Computed values

Formula & Symmetry & Case & Theory & Remark & Result & lab value \\
\hline
IrIn3 & P42/mnm & - & r2SCAN & - & ρ$_{calc}$ 9.91 g cm⁻³; formation energy ΔE$_{cp}$ relative to the most competing phases -21 meV/atom; cohesive energy (E$_{coh}$) 3.85 eV atom⁻¹; density of states at the Fermi level 0.19 per eV per atom & - \\
Sr6MgFe2WO14 & P4 & neutral O vacancy, O-rich & r2SCAN+U & - & formation enthalpy 1.03 eV & - \\
Al & Cm, no. 8 & - & r2SCAN & - & ρ$_{calc}$ 2.53 g cm⁻³; formation energy ΔE$_{cp}$ relative to the most competing phases 64 meV/atom; cohesive energy (E$_{coh}$) 3.53 eV atom⁻¹; density of states at the Fermi level 0.36 per eV per atom & Al (Fm-3m): cohesive energy = 330 kJ/mol (sublimation enthalpy at 298 K); Al (phase not stated): density = 2.7 g/cm³ (293 K, cubic) \\
Au$_{4}$Ti$_{3}$O$_{8}$ & R$\bar{3}$m, no. 166 & (10$\bar{1}$1) facet & r2SCAN & may be polar & surface formation energy 0.85 J m⁻² & - \\
RbLiSn2 & R-3m & - & r2SCAN+rVV10 & - & net spin moment 0.00 Bohr magnetons per atom & - \\
MnC4O5N & C2/c & - & r2SCAN+rVV10 & - & bulk modulus B 11 GPa & - \\
CaPd$_{2}$Ga$_{2}$ & P4/nmm, no. 129 & (111) facet & r2SCAN & - & surface formation energy 1.09 J m⁻² & - \\
HgCdTe$_{2}$ & I$\bar{4}$2m, no. 121 & - & r2SCAN+rVV10 & - & ρ$_{calc}$ 6.84 g cm⁻³; formation energy ΔE$_{cp}$ relative to the most competing phases 55 meV/atom; cohesive energy (E$_{coh}$) 2.05 eV atom⁻¹ & - \\
HgCd$_{2}$ZnO$_{4}$ & Pc, no. 7 & - & r2SCAN & - & shear elastic modulus 16 GPa; modulus of elasticity in tension 47 GPa & - \\
Nb2MoO8 & P1 & (010) surface & r2SCAN & - & surface formation energy 0.58 J m⁻² & - \\
CsSm$_{2}$CuSe$_{4}$ & Cmcm, no. 63 & - & r2SCAN+rVV10 & - & formation energy from the elements -1.76 eV atom⁻¹ & - \\
Hf$_{2}$Ni & I4/mcm, no. 140 & (101) facet, no spin & r2SCAN & - & surface formation energy 2.03 J m⁻² & - \\
Sc2Hf3CO2 & P63/mmc & - & r2SCAN & - & formation energy from the elements -1.74 eV atom⁻¹ & - \\
Ni$_{2}$SnSb & P$\bar{6}$m2, no. 187 & - & r2SCAN+rVV10 & - & volume 16.8 Å3/atom & - \\
CsCuZrSe$_{3}$ & Cmcm, no. 63 & - & r2SCAN & - & calculated direct gap E$_{g}$^dir 0.53 eV & - \\
Tl$_{2}$VO$_{4}$(AsO$_{4}$) & I$\bar{4}$, no. 82 & - & r2SCAN+rVV10 & - & volume 11.6 Å3/atom & - \\
Mg2PdF6 & P42/mnm & - & r2SCAN & - & maximum local moment m$_{max}$ 1.43 Bohr magnetons; saturation magnetisation μ_0M_s 0.00 T; energetic preference for ferromagnetism over the lowest-lying alternative ordering -5 meV per magnetic atom & - \\
Ta5WCrC5 & Cmmm & (010) surface & RPBE & on the first side of (010), next to C and Ta & dissociative adsorption barrier of gas-phase H$_{2}$ (RPBE) 0.62 eV; H$_{2}$ dissociation TS energy (RPBE) 0.62 eV; dissociative chemisorption energy of H$_{2}$ with fragments on neighbouring sites at the RPBE level 0.42 eV & - \\
LiMgMnIn12Al2As16 & Fmm2 & (111) surface & r2SCAN & - & non-dissociative H$_{2}$O adsorption energy with the r2SCAN functional -1.15 eV & - \\
Mg$_{2}$Ni$_{9}$O$_{13}$ & Cm, no. 8 & - & r2SCAN & - & bulk modulus B 192 GPa & - \\
LiUO$_{3}$F & Pnma, no. 62 & - & HSE06 & - & calculated direct gap E$_{g}$^dir 3.63 eV & - \\
Cu6AuO8 & Immm & (011) surface & PET-MAD & - & machine learning force field (MLFF) energy of nondissociative H$_{2}$O adsorption at MLFF-relaxed geometries -1.06 eV & - \\
Ni$_{3}$Ru$_{2}$Al$_{6}$ & Immm, no. 71 & (123) facet, no spin & r2SCAN & - & vacuum work function 4.80 eV & - \\
Sr$_{6}$Rh & Pnma, no. 62 & - & r2SCAN+D3 & - & bulk modulus B 14 GPa & - \\